bare cubic TaN(100), distorted, reaction Hf(NEtMe)4 → C12H31HfN4* + H* (by C-H scission, with the H going to the surface's N; Hf(NEtMe)4 = tetrakis(ethylmethylamido)hafnium), A = 1.54 nm² per cell | rev-vdW-DF2//r2SCAN+rVV10 (remark: r2SCAN+rVV10 missed its lab check on barriers; a structure isn't fully relaxed; its electronic state is in doubt; the ideal slab's distortion is peculiar to this cell) | ΔE‡ (from the adsorbed state) 1.02 eV | apparent barrier (transition state vs. separated reactants) -2.08 eV
bare TiN(100), reaction MoCl5 → MoCl4* + Cl* at a full inhibitor layer of octylphosphonic acid (bound by OctPO3H2 → PC8H18O3* + ½ H2; 5.0 per nm²), 1.78 nm² cell | r2SCAN+rVV10 (remark: not checked against measurements; an unconfirmed saddle; the adsorbed precursor is ionized, so this holds only at about one per cell) | ΔE‡ (from the adsorbed state) 0.83 eV
amorphous WO$_3$ (OH coverage 4.1 nm⁻²) as native tungsten oxide, functionalized via O-H* + MoOCl$_4$ → O-MoOCl$_3$* + HCl, reaction MoOCl3* + H2 → MoHOCl2* + HCl, A = 1.46 nm² per cell | rev-vdW-DF2//r2SCAN+rVV10 (remark: not checked against measurements; one patch of a glass that a learned potential made; the precursor's own reaction is doubtful; the reference surface relaxed to a lower form) | ΔE‡ (from the adsorbed state) 1.39 eV | apparent barrier (transition state vs. separated reactants) 1.28 eV | energy of the adsorbed products relative to the separated reactants 0.83 eV | ΔE, separated reactants → separated products 1.13 eV | desorption energy E$_{des}$ of the gas-phase product 0.30 eV
amorphous SiO$_2$ with 4.1×10¹⁴ OH/cm², reaction AlHMe2 → AlC2H6* + H* (AlHMe2 = hydridodimethylaluminium), A = 1.45 nm² per cell | HSE06-D3(BJ)//r2SCAN+rVV10 (remark: r2SCAN+rVV10 missed its lab check on barriers; one patch of a glass that a learned potential made; the slab has a lower form) | ΔE‡ (from the adsorbed state) 1.17 eV | apparent barrier (transition state vs. separated reactants) -0.20 eV
OH-covered m-HfO$_2$(-111) (terminal hydroxyls: 2.3 nm⁻², bridging hydroxyls: 2.3 nm⁻²), reaction Mo(CO)6 → MoC6O6* (in which the surface's O-H bond parts), A = 1.31 nm² per cell | r2SCAN+rVV10 (remark: this method missed its lab check on barriers) | ΔE‡ (from the adsorbed state) 0.58 eV | apparent barrier (transition state vs. separated reactants) -0.35 eV
β-phase Si$_3$N$_4$ (0001) facet with areal densities [Si-H] = 6.0 nm⁻² and [NH] = 6.0 nm⁻², reaction N-H* + Ru(dmbd)(CO)3 → N-Ru(CO)3(dmbd·H)* (Ru(dmbd)(CO)3 = tricarbonyl(2,3-dimethylbutadiene)ruthenium), A = 1.50 nm² per cell | HSE06-D3(BJ)//r2SCAN+rVV10 (remark: r2SCAN+rVV10 missed its lab check on barriers; a lower path may exist) | ΔE‡ (from the adsorbed state) 3.13 eV | apparent barrier (transition state vs. separated reactants) 2.40 eV
hydroxylated monoclinic ZrO2(-111), with 4.5 bridging OH per nm², carrying the product of O-H* + MoOCl4 → O-MoOCl3* + HCl, reaction MoOCl3* + H2 → MoHOCl2* + HCl, 1.33 nm² cell | optB88-vdW//r2SCAN+rVV10 (remark: not checked against measurements) | ΔE‡ (from the adsorbed state) 1.38 eV | apparent barrier (transition state vs. separated reactants) 1.21 eV | energy of the adsorbed products relative to the separated reactants 1.11 eV | ΔE, separated reactants → separated products 1.25 eV | desorption energy E$_{des}$ of the gas-phase product 0.14 eV
O-precovered Mo(110) (θ = 0.5 ML, threefold hollows, 2×1 structure), reaction Ru(tmm)(CO)3 → RuC6H6O2* + CO* (Ru(tmm)(CO)3 = tricarbonyl(trimethylenemethane)ruthenium), A = 1.12 nm² per cell | optB88-vdW//r2SCAN+rVV10 (remark: r2SCAN+rVV10 missed its lab check on barriers; a lower, reacted state exists) | ΔE‡ (from the adsorbed state) 0.30 eV